{"compound": "amorphous HfO2 with 6.7 OH per nm²", "system": "surface O atom (bonded to H and Hf, and to Ge of the adsorbate; 0.1 Å below the adsorbate-free surface's top heavy atom; one of 2 alike) beside intact adsorbed GeCl4, coverage 0.84 per nm²", "method": "HSE06 ΔSCF on r²SCAN+rVV10 geometries", "remark": "its lab check passed, but had no case like this; one small patch, and a learned potential made the glass; at best metastable, as a reacted form is lower", "O 1s BE (vs. E_vac of the adsorbate-free surface, one-point calibration to experiment) [eV]": 536.70, "binding energy offset of the oxygen 1s photoemission peak from the substrate's own peak [eV]": 2.35}
{"compound": "α-cristobalite SiO2(101) with 4.9 single silanols per nm²", "system": "O atom (in C4H10InO3; bonded to O and C) of the adsorbed product of the step O-InEt2* + O3 → O-InEt(OOOEt)* (earlier: InEt3 binds at O-H and loses Et as C2H6), coverage 0.61 per nm²", "method": "HSE06 ΔSCF on r²SCAN+rVV10 geometries", "remark": "its lab check passed, but had no case like this; the product may have lower forms", "O 1s BE (vs. E_vac of the adsorbate-free surface, one-point calibration to experiment) [eV]": 539.45, "binding energy offset of the oxygen 1s photoemission peak from the substrate's own peak [eV]": 1.50}
{"compound": "hydroxyl-covered monoclinic ZrO₂(1̄11) with a bridging OH density of 4.5 × 10¹⁴ cm⁻²", "system": "surface O atom (bonded to 3 Zr, and to Si of the adsorbate; 1.0 Å below the adsorbate-free surface's top heavy atom) beside intact adsorbed SiH2Cl2, adsorbed at a surface density of 0.75 × 10¹⁴ per cm²", "method": "PBEsol ΔSCF on r²SCAN+rVV10 geometries", "remark": "its lab check passed, but had no case like this; at best metastable, as a reacted form is lower; a bond of the surface opens", "O 1s BE (vs. E_vac of the adsorbate-free surface, one-point calibration to experiment) [eV]": 535.24, "binding energy offset of the oxygen 1s photoemission peak from the substrate's own peak [eV]": 0.41}
{"compound": "clean α-Al₂O₃(11̄02) surface", "system": "O atom (bonded to C, and to Al of the surface; accepting an H bond from O) of intact adsorbed acetylacetone (enol), adsorbed at a surface density of 0.82 × 10¹⁴ per cm²", "method": "r²SCAN ΔSCF on r²SCAN+rVV10 geometries", "remark": "at best metastable, as a reacted form is lower", "O 1s BE (vs. E_vac of the adsorbate-free surface, one-point calibration to experiment) [eV]": 538.28, "binding energy offset of the oxygen 1s photoemission peak from the substrate's own peak [eV]": 2.26, "O 1s CLS in the initial-state approximation, relative to the substrate peak [eV]": 2.22, "final-state component of the O 1s CLS (referenced to the substrate line) [eV]": 0.04}